Calculated properties

Task: estimate the r²SCAN+rVV10 and r²SCAN result for zinc hexathiohypodiphosphate (Zn2P2S6) (No. 12).
Answer: average longitudinal optical (LO) phonon energy 27 meV

Q: What does DFT-r2SCAN give for CsTe2O6 (R-3m)?
A: The average longitudinal optical (LO) phonon energy is 49 meV.

Q: What does DFT-r2SCAN give for Sr2BiTaO6 (No. 12)?
A: The average longitudinal optical (LO) phonon energy is 63 meV.

Task: estimate the DFT-r2SCAN result for stannite CuZn2InSe4.
Answer: average longitudinal optical (LO) phonon energy 27 meV

Task: estimate the r²SCAN+rVV10 and r²SCAN result for arsenic(III) selenide (As2Se3) (No. 2).
Answer: average longitudinal optical (LO) phonon energy 22 meV

Q: What does r²SCAN+rVV10 and r²SCAN give for SnGeO3 (No. 148)?
A: The average longitudinal optical (LO) phonon energy is 70 meV.

Task: estimate the r²SCAN+rVV10 and r²SCAN result for ordered Sb2Se2.625S0.375 (No. 2).
Answer: average longitudinal optical (LO) phonon energy 18 meV

Q: What does DFT-r2SCAN give for Mg4B6O12S (I-43m)?
A: The average longitudinal optical (LO) phonon energy is 83 meV.